Computed values

With DFT (PBEsol), we obtain for a (11-20) slab of CsNdS2 (cesium neodymium sulfide) [R-3m] (6.3 Å slab) a mean distance to the nearest neighbour of 2.885 Å, a distance between the film's outermost nuclei of 4.752 Å and a shortest distance between two atoms of 2.644 Å.
With DFT (PBEsol), we obtain for a (010) slab of YAu6Al intermetallic [C2/m] (6.5 Å slab) a mean distance to the nearest neighbour of 2.732 Å, a distance between the film's outermost nuclei of 4.505 Å and a shortest distance between two atoms of 2.570 Å.
With DFT (PBEsol), we obtain for a (001) slab of Sc2Zr2N3 (scandium zirconium nitride) (about 11 Å thick, orientation given in the ordered crystal's axes, with titanium in place of the outermost zirconium) a mean distance to the nearest neighbour of 2.088 Å, a height between the outermost atoms of 8.732 Å and a distance from a replaced site to the nearest atom of the rest of the film of 1.924 Å.
Calculations on a (010) slab of Sr3As2 (strontium arsenide) [Immm] (6.0 Å slab) with hybrid DFT (HSE06) yield a mean distance to the nearest neighbour of 3.014 Å, a distance between the film's outermost nuclei of 3.145 Å and a shortest distance between two atoms of 2.978 Å.
With rVV10, we obtain for a 2D form of AsP [C2/m] (1-layer slab) a mean distance to the nearest neighbour of 2.335 Å, a height between the outermost atoms of 1.461 Å, a lattice constant a of 3.486 Å and a lattice constant b of 6.014 Å.
With DFT (r2SCAN), we obtain for a (100) slab of LaCuIn3 intermetallic [I4mm] (4.5 Å slab) a mean distance to the nearest neighbour of 2.765 Å, a distance between the film's outermost nuclei of 2.829 Å and a shortest distance between two atoms of 2.625 Å.
With DFT (r2SCAN), we obtain for a (11-20) slab of Hf2CSb [P63/mmc] (5.1 Å slab) a mean distance to the nearest neighbour of 2.368 Å, a distance between the film's outermost nuclei of 4.130 Å and a shortest distance between two atoms of 2.151 Å.
With r²SCAN+D3(BJ), we obtain for a 2D form of FeRhSe2 (iron rhodium selenide) [P-4m2] (number of layers: 2) a mean distance to the nearest neighbour of 2.359 Å, a height between the outermost atoms of 8.158 Å and a mean spacing of the layers of 5.351 Å.
With DFT (r2SCAN), we obtain for a (100) slab of WRu3 intermetallic [I4/mmm] (5.7 Å slab) a mean distance to the nearest neighbour of 2.597 Å, a distance between the film's outermost nuclei of 3.904 Å and a shortest distance between two atoms of 2.537 Å.
With DFT (r2SCAN), we obtain for a (100) slab of AuZn5 intermetallic [P21/m] (7.7 Å slab) a mean distance to the nearest neighbour of 2.639 Å, a distance between the film's outermost nuclei of 5.750 Å and a shortest distance between two atoms of 2.609 Å.
Calculations on the (10-10) surface of Pd2Sn [P-62m] (6.4 Å film) with DFT (r2SCAN) yield a mean distance to the nearest neighbour of 2.671 Å, a distance between the film's outermost nuclei of 4.482 Å and a shortest distance between two atoms of 2.644 Å.
With DFT (r2SCAN), we obtain for a (10-10) slab of ZrTiN2 (zirconium titanium nitride) [P-3m1] (6.3 Å slab) a mean distance to the nearest neighbour of 2.039 Å, a distance between the film's outermost nuclei of 5.338 Å and a shortest distance between two atoms of 1.909 Å.